- Ti3Ir2CuGaAl2 in Amm2: DFT (r2SCAN) formation energy from the elements -0.75 eV/atom
- Ba2PaPuO6 in P21/c: DFT (r2SCAN) formation energy from the elements -3.51 eV/atom
- NaGdGeO4 in Pnma: DFT (r2SCAN) formation energy from the elements -2.63 eV/atom
- Cu3SnS4 in P-43m: DFT (r2SCAN) formation energy from the elements -0.43 eV/atom
- V2O3 in P-1: r2SCAN+U formation energy from the elements -2.49 eV/atom; vs observed: V2O3 (R-3c): formation enthalpy = -2.515 eV/atom (298 K)
- Cu2MgMnS4 in I-42m: DFT (r2SCAN) formation energy from the elements -0.79 eV/atom
- CaAu2P in Cm: DFT (r2SCAN) formation energy from the elements -0.68 eV/atom
- PbBeSi2O6 in C2/c: DFT (r2SCAN) formation energy from the elements -2.64 eV/atom
- PdSi2 in Cmce: DFT (r2SCAN) formation energy from the elements -0.12 eV/atom
- K2CuAs in Cmcm: r2SCAN+rVV10 formation energy from the elements -0.45 eV/atom
- Pt3AuAs8 in R-3: DFT (r2SCAN) formation energy from the elements -0.42 eV/atom
- Sc5Ni3 in P63/mcm: DFT (r2SCAN) formation energy from the elements -0.31 eV/atom